Simulation summary

r2SCAN and PBEsol+U gives hexagonal AgAuCr₂Se₄ (P6̄m2, #187) an optical permittivity ε_opt of 11.4, an ε_0 − ε_∞ of 0.99, a refraction index of 3.38, a birefringence magnitude of 0.037, a reflectance in the transparent region below the gap of 0.295 and an electronic dipole polarizability of 33.6 Å³ per formula unit.